DFT results

Task: estimate the PBEsol ΔSCF on r²SCAN geometries result for the complex formed by a substitutional Mg impurity at the B site and a N-site vacancy in BN (F-43m, #216) (charge 0, atom: B with 3 N at 1.50 to 1.53 Å, 1.7 Å from the defect) (remark: such values missed their lab check, which had only other elements).
Answer: core-level B 1s binding-energy shift (relative to the perfect crystal) -0.39 eV